Simulation summary

r²SCAN+U predicts that orthorhombic Ba₄Y₂Fe₂O₁₁ (barium yttrium iron oxide) (space group Pmc2₁, orthorhombic) has a calculated E_gap of 0.66 eV. DFT-r2SCAN gives the (100) face of monoclinic YO(OH) (terminated by H over 2 O) a surface energy σ of 0.71 J/m2.